{"compound": "AlInMgS4", "space_group": "No. 82", "method": "r2SCAN", "ratio of the lattice thermal conductivity in r2SCAN at 300 K in the best direction to that in the worst": 1.3, "lattice thermal conductivity in r2SCAN at 300 K in the worst direction [W/(m K)]": 7.24, "lattice thermal conductivity in its best direction at 300 K by the Boltzmann equation in r2SCAN [W/(m K)]": 9.40, "free path beyond which half of the heat is carried at 300 K by the Boltzmann equation in r2SCAN [nm]": 120.1, "mean lattice thermal conductivity with one isotope of each element at 300 K by the Boltzmann equation in r2SCAN [W/(m K)]": 8.00}